Simulation summary

Compound & Space group & System & Theory & Surface energy [J/m²] \\
\hline
orthorhombic Tb3Ru2Ge3 & Cmcm & (010) facet, terminated by 2 Tb over 2 Ge & DFT (r2SCAN) & 1.00 \\
Ba5As4 & Cmce & (100) surface, ending in As over 2 Ba & r²SCAN+rVV10 & 0.74 \\
rhombohedral Ba3Mn2PtO9 & R-3m & (01-12) facet, terminated by a half layer of O over Ba & r²SCAN+U & 1.04 \\
monoclinic NaInGe2O6 & C2/c & (11-1) facet, terminated by NaO over Ge & DFT (r2SCAN) & 0.95 \\
Ba2SmCu3O6 & P4/mmm & (103) surface, ending in O over O and O & DFT (r2SCAN) & 0.91 \\
inverse perovskite Ca3SnO & - & (210) facet, terminated by a half layer of CaSn over Ca2O & DFT (r2SCAN) & 1.10 \\
tetragonal Ca2InGaN2 & P4mm & (100) facet, terminated by a half layer of CaInN over CaGaN & DFT (r2SCAN) & 0.90 \\
tetragonal LaIr2Ga2 & I4/mmm & (001) facet, terminated by a half layer of La over Ga & DFT (r2SCAN) & 1.26 \\
orthorhombic HoNiAl2 & Cmcm & (100) facet, terminated by HoNiAl2 over HoNiAl2 & DFT (r2SCAN) & 1.82 \\
BaLa2ZnO5 & I4/mcm & (101) surface, ending in half a plane of O over La & DFT (r2SCAN) & 1.06 \\
cubic BaSrHfSnO6 & F-43m & (110) facet, terminated by a half layer of O over BaSrHfSnO2 & DFT (r2SCAN) & 1.45 \\
hexagonal AuAlS2 & P6_3/mmc & (10-11) facet, terminated by a half layer of Al over S & DFT (r2SCAN) & 0.58 \\
SiS2 & P21/c & (001) surface, ending in 2 S over S & r²SCAN+rVV10 & 0.09 \\
orthorhombic Bi2FeSbO8 & Cmmm & (010) facet, terminated by 2 O over Bi2FeSbO4 & DFT (r2SCAN) & 0.44 \\
tetragonal NiPt3 & I4/mmm & (101) facet, terminated by a half layer of Ni over Pt & DFT (r2SCAN) & 1.92 \\
orthorhombic NaCaAsO4 & Pnma & (110) facet, terminated by 2 O over AsO & DFT (r2SCAN) & 1.04 \\